Calculated properties

Ni₂Al₃ (P3̄m1), freestanding 0.8 nm thick membrane with (112̄0) surface orientation, made, 4-layer slab / r²SCAN (remark: not checked against measurements) / formation energy per atom relative to the parent bulk crystal at 0 K 0.393 eV per atom / excess energy per unit nominal surface area at 0 K 1.87 J m⁻²
H-covered Ge(111) with one adatom bound to each topmost Ge, etch step (*Ge)SiH2(OH) + HF(g) + H2O(g) → *GeH + H2O(g) + SiH2F(OH)(g) (HF breaking the last Si-Ge back bond, with H2O as the proton's relay), periodic slab with a lateral area of 1.25 nm² / transition-state theory on RPBE//r2SCAN+rVV10 (remark: r2SCAN+rVV10 missed its lab check on barriers) / decadic logarithm of the barrier-crossing rate constant in s⁻¹ from the adsorbed state at 25 °C -8.9 / decadic logarithm of the barrier-crossing rate constant in s⁻¹ from the adsorbed state at 250 °C -0.8 / decadic logarithm of the barrier-crossing rate constant in s⁻¹ from the adsorbed state at 600 °C 3.4